Computed values

- Y,Ti-codoped polar orthorhombic (Pca2_1) HfO2 with Y on 6.25% and Ti on 3.12% of the cation sites and compensating vacancies on 1.56% of the O sites, unstressed, a single quasi-random Hf29Y2TiO63 supercell, uniform P reversal in which polar and spacer layers trade places: r2SCAN+rVV10 (remark: another path to the same state is lower) volume per cation at the transition state 35.50 Å³, computed bandgap (at the transition state) 3.64 eV
- polar Pca2₁ ZrO2 containing Ba on 3.12% of cation sites together with compensating O-site vacancies on 1.56% of O sites, polar-phase (111) in-plane lattice, ε_∥ = -2%, this phase in its lowest-energy epitaxial orientation, single quasirandom Zr31BaO63 supercell: r2SCAN+rVV10 cell volume divided by the number of cation sites 33.38 Å³, average in-plane stress (positive = tensile, negative = compressive) -8.0 GPa
- polar Pca2₁ HfO2 containing Co on 6.25% of cation sites together with compensating O-site vacancies on 3.12% of O sites, fully relaxed, one Hf30Co2O62 SQS, uniform switching through the tetragonal P4_2/nmc structure: r2SCAN+rVV10 volume per cation at the transition state 32.97 Å³, computed bandgap (at the transition state) 2.33 eV
- zinc-blende-structured Al0.83Sc0.17N with 4.17 compensating cation vacancies per 100 cation sites and 4.17 compensating N vacancies per 100 N sites, relaxed lattice parameters and positions (zero stress), one Al38Sc8N46 SQS, no configurational averaging: r2SCAN+rVV10 cell volume divided by the number of cation sites 22.15 Å³
- Gd,Ti-codoped polar orthorhombic (Pca2_1) Hf0.5Zr0.5O2 with Gd on 6.25% and Ti on 3.12% of the cation sites and compensating vacancies on 1.56% of the O sites, unstressed, one Zr15Hf14Gd2TiO63 SQS, uniform polarization inversion, SA-type oxygen displacement across the cation planes, Pbcm structure on the path: r2SCAN+rVV10 (remark: 4f levels left out) volume per cation at the transition state 33.33 Å³, computed bandgap (at the transition state) 3.21 eV
- antipolar orthorhombic (Pbca) Hf0.5Zr0.5O2 with C on 12.5% of the cation sites, stress-free, one quasi-random Hf14Zr14C4O64 cell: r2SCAN+rVV10 cell volume divided by the number of cation sites 33.54 Å³
- La,Al-codoped polar orthorhombic (Pca2_1) ZrO2 with La on 3.12% and Al on 3.12% of the cation sites and compensating vacancies on 1.56% of the O sites, zero external stress, single Zr30LaAlO63 SQS cell, lowest-lying free (unconstrained) switching path found, 32-f.u. cell: r2SCAN+rVV10 volume per cation at the transition state 34.22 Å³, computed bandgap (at the transition state) 4.05 eV
- Al0.67Sc0.33N:La (8.33 cat%), layered hexagonal structure with the layers fixed flat, epitaxially strained to the (0001) plane of the wurtzite phase at -2% biaxial strain, single Al28Sc16La4N48 SQS: r2SCAN+rVV10 cell volume divided by the number of cation sites 21.82 Å³, c/a ratio 1.451, average in-plane stress (positive = tensile, negative = compressive) -28.7 GPa
- polar orthorhombic HfO2 (space group 29) with a cation-site Si fraction of 6.25%, uniform switching with polar-spacer interchange, (111) film, ε_biax = -2%, one quasirandom Hf30Si2O64 cell: r2SCAN+rVV10 (remark: another path to the same state is lower) volume per cation at the transition state 33.48 Å³, computed bandgap (at the transition state) 5.42 eV
- titanium-doped zinc blende Al0.67Sc0.33N, 18.8% of cation sites, with vacancy compensation on 6.25% of cation sites, relaxed lattice parameters and positions (zero stress), one Al20Sc16Ti9N48 SQS, no configurational averaging: r2SCAN+rVV10 cell volume divided by the number of cation sites 23.86 Å³
- wurtzite-phase ZnO with an uncompensated oxygen vacancy concentration of 2.08% of O sites, stress: 0, cell: Zn48O47, polarization switching: homogeneous, path: via layered hexagonal: r2SCAN+rVV10 volume per cation at the transition state 22.29 Å³, c/a ratio at the transition state 1.310, computed bandgap (at the transition state) 1.31 eV
- centrosymmetric orthorhombic (Pbcn) HfO2 with Al dopants on 6.25% of the metal sites and dopant-compensating vacancies on 1.56% of the O sites, polar-phase (111) in-plane lattice, ε_∥ = +3%, this phase in its lowest-energy epitaxial orientation, single quasirandom Hf30Al2O63 supercell: r2SCAN+rVV10 cell volume divided by the number of cation sites 35.69 Å³, average in-plane stress (positive = tensile, negative = compressive) 3.5 GPa